First-principles data

## Al$_3$GaO$_6$ (Cm), +1% isotropic strain within the (100) plane
PET-MAD-S 1.6 (machine-learned potential) results
mean atomic volume: 9.8 Å3/atom